According to rev-vdW-DF2 on r2SCAN+rVV10 geometries, the reaction Al-O + H2 → Al-H + H-O of one molecule with one Al-O bond in amorphous-phase Al2SiO5 (local geometry of one site picked for low-energy transition and final states: 1.7 Å bond from the attacked Al (4 O ligands) to the leaving O (bound to 2 Al, 126° apart)) (remark: not checked against measurements; a learned potential made the glass; the search is unsure in glasses with a metal) has an energy of the pre-reaction complex relative to the gas-phase molecule and the bare glass of 0.03 eV. At the r2SCAN+rVV10 level, the reaction Si-Si + H2S → Si-SH + H-Si of one molecule with one Si-Si bond in a-SiC:H (42 at.% H, Si40C44H60) (at one 2.39 Å bond picked for a low product, with the attacked Si bonded to 2 C and 2 Si, and the leaving Si to 1 H, 2 C and 1 Si at angles of 98°, 116° and 116° to the bond) (remark: not checked against measurements; the glass is a bond-switching model) shows an energy of the pre-reaction complex relative to the gas-phase molecule and the bare glass of 0.32 eV. At the PBE0-D3(BJ) on r2SCAN+rVV10 geometries level, the reaction Zn-O + H2O → Zn-OH + H-O of one molecule with one Zn-O bond in amorphous ZnSnO3 (at one 1.98 Å bond picked for a low product, with the attacked Zn bonded to 5 O, and the leaving O to 2 Zn and 2 Sn at angles of 94°, 102° and 108° to the bond) (remark: not checked against measurements; a learned potential made the glass; the search is unsure in glasses with a metal) shows an energy of the pre-reaction complex relative to the gas-phase molecule and the bare glass of -0.36 eV. According to rev-vdW-DF2 on r2SCAN+rVV10 geometries, the reaction S-S + HCl → S-Cl + H-S of one molecule with one S-S bond in amorphous GeS2 (at one 2.05 Å bond picked for a low transition state, with the attacked S bonded to 1 S and 1 Ge, and the leaving S to 1 S and 1 Ge at an angle of 100° to the bond) (remark: not checked against measurements; a learned potential made the glass) has an energy of the pre-reaction complex relative to the gas-phase molecule and the bare glass of -0.14 eV. At the rev-vdW-DF2 on r2SCAN+rVV10 geometries level, the reaction Si-O + H2 → Si-H + H-O of one molecule with one Si-O bond in B-doped silica glass with B/Si = 4/15 (simulated as Si30B8O72) (attack at the Si of one SiO4 unit, 1.63 Å bond taken as typical, leaving O shared by 2 Si with a bridging angle of 124°) (remark: not checked against measurements; the glass is a bond-switching model) shows an energy of the pre-reaction complex relative to the gas-phase molecule and the bare glass of -0.13 eV. At the r2SCAN+rVV10 level, the reaction Si-N + CH3OH → Si-OCH3 + H-N of one molecule with one Si-N bond in amorphous-phase Si2N2O (one 1.72 Å bond picked for low TS energy and forming Si–N–Si angles of 87° and 122°, with 1 O and 3 N on the attacked Si and 3 Si on the leaving N) (remark: not checked against measurements; a learned potential made the glass) shows an energy of the pre-reaction complex relative to the gas-phase molecule and the bare glass of -0.16 eV. At the r2SCAN+rVV10 level, the reaction Si-O + H2 → Si-H + H-O of one molecule with one Si-O bond in amorphous-phase MgSiO3 (one scissile bond (1.56 Å, chosen for a low TS), attacked Si center bound to 4 O, leaving-group O to 1 Si and 1 Mg at 144° to the scissile bond) (remark: not checked against measurements; a learned potential made the glass; the search is unsure in glasses with a metal) shows an energy of the pre-reaction complex relative to the gas-phase molecule and the bare glass of -0.14 eV. According to r2SCAN on r2SCAN+rVV10 geometries, the reaction Si-F + H2S → Si-SH + HF of one molecule with one Si-F bond in fluorosilicate glass (SiOF) with 7% F (modelled as Si36F8O68) (at one 1.58 Å bond picked as typical, with the attacked Si bonded to F at 1.58, O at 1.61, O at 1.61 and O at 1.61 Å, and the leaving F to 1 Si) (remark: not checked against measurements; the glass is a bond-switching model) has an energy of the pre-reaction complex relative to the gas-phase molecule and the bare glass of 1.07 eV. At the rev-vdW-DF2 on r2SCAN+rVV10 geometries level, the reaction Si-H + HBr → Si-Br + H2 of one molecule with one Si-H bond in non-crystalline SiCN hydrogenated to 21 at.% H (cell formula Si46N32C26H28) (attack at a single representative 1.5 Å bond, on a four-coordinate Si with H at 1.50 Å and C at 1.78, 1.82 and 1.97 Å, departing H bound to 1 Si) (remark: not checked against measurements; the glass is a bond-switching model; this glass's gap and easiest reactions may be those of defects) shows an energy of the pre-reaction complex relative to the gas-phase molecule and the bare glass of -0.54 eV. At the r2SCAN+rVV10 level, the reaction Si-Si + H2 → Si-H + H-Si of one molecule with one Si-Si bond in Si-rich a-SiN:H with 13 at.% H (Si52N56H16 model) (attack on one representative Si center with 1 H, 2 N and 1 Si neighbors, breaking its 2.43 Å bond to Si with 3 N and 1 Si neighbors at 91°, 98° and 145° to that bond) (remark: not checked against measurements; the glass is a bond-switching model) shows an energy of the pre-reaction complex relative to the gas-phase molecule and the bare glass of -0.07 eV. According to r2SCAN on r2SCAN+rVV10 geometries, the reaction Ge-O + HBr → Ge-Br + H-O of one molecule with one Ge-O bond in amorphous-phase GeO2 (attack at the Ge of one GeO4 unit, 1.74 Å bond taken as typical, leaving O shared by 2 Ge with a bridging angle of 127°) (remark: not checked against measurements; a learned potential made the glass) has an energy of the pre-reaction complex relative to the gas-phase molecule and the bare glass of -0.22 eV. According to r2SCAN+rVV10, the reaction La-O + H2 → La-H + H-O of one molecule with one La-O bond in amorphous-phase LaAlO3 (one representative bond of length 2.64 Å between the attacked La (bound to 7 O) and the departing O (bound to 2 Al and 1 La, at 92° and 113° to the bond)) (remark: not checked against measurements; a learned potential made the glass; other bonds change too; the search is unsure in glasses with a metal) has an energy of the pre-reaction complex relative to the gas-phase molecule and the bare glass of 0.12 eV. According to rev-vdW-DF2 on r2SCAN+rVV10 geometries, the reaction Si-O + H2 → Si-H + H-O of one molecule with one Si-O bond in amorphous Zn2SiO4 (at one 1.61 Å bond picked as typical, with the attacked Si bonded to 4 O, and the leaving O to 1 Si and 2 Zn at angles of 118° and 148° to the bond) (remark: not checked against measurements; a learned potential made the glass; the search is unsure in glasses with a metal) has an energy of the pre-reaction complex relative to the gas-phase molecule and the bare glass of -0.05 eV. At the r2SCAN on r2SCAN+rVV10 geometries level, the reaction La-O + NH3 → La-NH2 + H-O of one molecule with one La-O bond in amorphous-phase La2Si2O7 (at a representative 2.64 Å La–O bond, with the attacked La coordinated by 8 O, and the leaving O by 1 Si and 3 La at 94°, 98° and 113° to that bond) (remark: not checked against measurements; a learned potential made the glass; the search is unsure in glasses with a metal) shows an energy of the pre-reaction complex relative to the gas-phase molecule and the bare glass of 0.42 eV. According to PBE0-D3(BJ) on r2SCAN+rVV10 geometries, the reaction Si-C + HBr → Si-Br + H-C of one molecule with one Si-C bond in a-SiOCN (11 at.% H, Si40O40N18C10H14 supercell) (at a typical Si–C linkage of 1.84 Å, target Si bonded to 1 O and 3 C, leaving C to 2 H and 2 Si, with Si–C–X angles of 105°, 109° and 114°) (remark: not checked against measurements; the glass is a bond-switching model) has an energy of the pre-reaction complex relative to the gas-phase molecule and the bare glass of -0.65 eV. According to r2SCAN on r2SCAN+rVV10 geometries, the reaction Ta-O + CH3OH → Ta-OCH3 + H-O of one molecule with one Ta-O bond in amorphous-phase Ta2O5 (one site chosen for a low-lying TS, d(Ta–O) = 1.9 Å, ∠Ta–O–Ta = 130°, 6 O on the attacked Ta, 2 Ta on the leaving O) (remark: not checked against measurements; a learned potential made the glass; other bonds change too; the search is unsure in glasses with a metal) has an energy of the pre-reaction complex relative to the gas-phase molecule and the bare glass of 0.16 eV. At the r2SCAN on r2SCAN+rVV10 geometries level, the reaction Ga-O + H2S → Ga-SH + H-O of one molecule with one Ga-O bond in amorphous-phase Ga2O3 (local geometry of one site picked for low-energy transition and final states: 1.79 Å bond from the attacked Ga (4 O ligands) to the leaving O (bound to 2 Ga, 103° apart)) (remark: not checked against measurements; a learned potential made the glass; the search is unsure in glasses with a metal) shows an energy of the pre-reaction complex relative to the gas-phase molecule and the bare glass of 0.43 eV. According to PBE0-D3(BJ) on r2SCAN+rVV10 geometries, the reaction Si-O + H2S → Si-SH + H-O of one molecule with one Si-O bond in Si32P4O74 supercell representing PSG with Si/P = 8 (attack at the Si of one SiO4 unit, 1.62 Å bond taken as typical, leaving O shared by 2 Si with a bridging angle of 141°) (remark: not checked against measurements; the glass is a bond-switching model) has an energy of the pre-reaction complex relative to the gas-phase molecule and the bare glass of 0.40 eV. At the rev-vdW-DF2 on r2SCAN+rVV10 geometries level, the reaction Si-H + H2S → Si-SH + H2 of one molecule with one Si-H bond in amorphous Si:H at 10 at.% H concentration (cell composition H12Si108) (representative site, Si–H bond 1.49 Å, attacked Si bound to 1 H and 3 Si, leaving H bound to 1 Si) (remark: not checked against measurements; a learned potential made the glass; other bonds change too; some cells of the glass have a lower form) shows an energy of the pre-reaction complex relative to the gas-phase molecule and the bare glass of 1.31 eV. At the r2SCAN+rVV10 level, the reaction Y-O + NH3 → Y-NH2 + H-O of one molecule with one Y-O bond in amorphous-phase Y2O3 (for one 2.21 Å Y–O linkage taken as typical, its attacked Y having 6 bonds to O and its outgoing O bridging 4 Y at 94°, 106° and 132° to the linkage) (remark: not checked against measurements; a learned potential made the glass; other bonds change too; the search is unsure in glasses with a metal; includes a lasting rearrangement of the glass) shows an energy of the pre-reaction complex relative to the gas-phase molecule and the bare glass of 0.82 eV. At the PBE0-D3(BJ) on r2SCAN+rVV10 geometries level, the reaction Ti-O + NH3 → Ti-NH2 + H-O of one molecule with one Ti-O bond in amorphous-phase TiSi2O6 (at one typical 1.79 Å bond of the attacked TiO4 unit, leaving O attached to 1 Si and 1 Ti, its other bond at 129° to this one) (remark: not checked against measurements; a learned potential made the glass; other bonds change too; the search is unsure in glasses with a metal) shows an energy of the pre-reaction complex relative to the gas-phase molecule and the bare glass of -1.07 eV. At the PBE0-D3(BJ) on r2SCAN+rVV10 geometries level, the reaction Ge-Ge + H2S → Ge-SH + H-Ge of one molecule with one Ge-Ge bond in amorphous-phase GeSe (one site selected for a low-lying transition state, d(Ge–Ge) = 2.6 Å, attacked Ge with 2 Se and 1 Ge neighbors, leaving Ge with 2 Se and 2 Ge, ∠ at the latter = 103°, 110° and 127° from this bond) (remark: not checked against measurements; a learned potential made the glass; includes a lasting rearrangement of the glass) shows an energy of the pre-reaction complex relative to the gas-phase molecule and the bare glass of 0.27 eV. At the rev-vdW-DF2 on r2SCAN+rVV10 geometries level, the reaction Si-O + H2S → Si-SH + H-O of one molecule with one Si-O bond in amorphous SiO2 with one OH group per six Si atoms (Si36O75H6 model) (attack at the Si of one SiO4 unit, 1.61 Å bond taken as typical, leaving O shared by 2 Si with a bridging angle of 150°) (remark: not checked against measurements; the glass is a bond-switching model) shows an energy of the pre-reaction complex relative to the gas-phase molecule and the bare glass of -0.43 eV. At the r2SCAN+rVV10 level, the reaction Si-O + HBr → Si-Br + H-O of one molecule with one Si-O bond in BPSG with an atomic ratio B:P:Si = 3:2:14 (modeled as Si28B6P4O75) (attack at the Si of one SiO4 unit, 1.61 Å bond taken as typical, leaving O shared by 2 Si with a bridging angle of 150°) (remark: not checked against measurements; the glass is a bond-switching model) shows an energy of the pre-reaction complex relative to the gas-phase molecule and the bare glass of -0.38 eV. According to r2SCAN on r2SCAN+rVV10 geometries, the reaction Al-O + H2 → Al-H + H-O of one molecule with one Al-O bond in amorphous HfAl2O5 (at one 1.66 Å bond picked for a low transition state, with the attacked Al bonded to 4 O, and the leaving O to 2 Al at an angle of 139° to the bond) (remark: not checked against measurements; a learned potential made the glass; other bonds change too; the search is unsure in glasses with a metal) has an energy of the pre-reaction complex relative to the gas-phase molecule and the bare glass of 0.65 eV. According to r2SCAN+rVV10, the reaction Ga-O + H2O → Ga-OH + H-O of one molecule with one Ga-O bond in amorphous-phase InGaZnO4 (for a representative 1.84 Å bond between the Ga under attack (bound to 4 O) and the leaving-group O (bound to 2 Ga and 1 Zn, at 118° and 122° to the bond)) (remark: not checked against measurements; a learned potential made the glass; other bonds change too; the search is unsure in glasses with a metal; includes a lasting rearrangement of the glass) has an energy of the pre-reaction complex relative to the gas-phase molecule and the bare glass of 1.12 eV. At the r2SCAN+rVV10 level, the reaction Si-C + HBr → Si-Br + H-C of one molecule with one Si-C bond in organosilicate glass (SiCOH) with CH2 as a quarter of its bridges (modelled as Si32C16O48H32) (at one 1.87 Å bond picked for a low transition state, with the attacked Si bonded to 2 O and 2 C, and the leaving C to 2 H and 2 Si at angles of 109°, 110° and 111° to the bond) (remark: not checked against measurements; the glass is a bond-switching model) shows an energy of the pre-reaction complex relative to the gas-phase molecule and the bare glass of -0.51 eV. At the r2SCAN+rVV10 level, the reaction Te-O + NH3 → Te-NH2 + H-O of one molecule with one Te-O bond in amorphous-phase TeO2 (at one 1.84 Å bond picked for a low transition state, with the attacked Te bonded to 4 O, and the leaving O to 1 Te) (remark: not checked against measurements; a learned potential made the glass) shows an energy of the pre-reaction complex relative to the gas-phase molecule and the bare glass of 0.14 eV. According to r2SCAN+rVV10, the reaction Si-O + HCl → Si-Cl + H-O of one molecule with one Si-O bond in densified glassy SiO2 (one site chosen for a low-lying TS, d(Si–O) = 1.65 Å, ∠Si–O–Si = 116°, 4 O on the attacked Si, 2 Si on the leaving O) (remark: not checked against measurements; the glass is a bond-switching model) has an energy of the pre-reaction complex relative to the gas-phase molecule and the bare glass of -0.44 eV. According to r2SCAN on r2SCAN+rVV10 geometries, the reaction Si-CH3 + H2S → Si-SH + CH4 of one molecule with one Si-CH3 bond in porous OSG low-k dielectric (SiCOH) with Si:CH3 = 3:2 (represented by Si27C18O45H54) (at one 1.84 Å bond picked as typical, with the attacked Si bonded to O at 1.62, O at 1.62, O at 1.64 and C at 1.84 Å, and the leaving C to H at 1.09, H at 1.09, H at 1.09 and Si at 1.84 Å at angles of 111°, 111° and 111° to the bond) (remark: not checked against measurements; the glass is a bond-switching model) has an energy of the pre-reaction complex relative to the gas-phase molecule and the bare glass of -0.14 eV. At the PBE0-D3(BJ) on r2SCAN+rVV10 geometries level, the reaction W-O + H2O → W-OH + H-O of one molecule with one W-O bond in amorphous-phase WO3 (attack at the W of one WO6 unit, 1.83 Å bond taken as typical, leaving O shared by 2 W with a bridging angle of 112°) (remark: not checked against measurements; a learned potential made the glass; other bonds change too; its cells are open ones, with large voids; the search is unsure in glasses with a metal) shows an energy of the pre-reaction complex relative to the gas-phase molecule and the bare glass of -1.21 eV. According to r2SCAN on r2SCAN+rVV10 geometries, the reaction B-N + HBr → B-Br + H-N of one molecule with one B-N bond in sp²-bonded a-BN (bond selected as typical, B–N distance 1.44 Å, first shell of 3 N for the attacked B and 3 B for the leaving N, B–N–B angles involving the bond 110°, 119°) (remark: not checked against measurements; the glass is a bond-switching model) has an energy of the pre-reaction complex relative to the gas-phase molecule and the bare glass of 0.90 eV.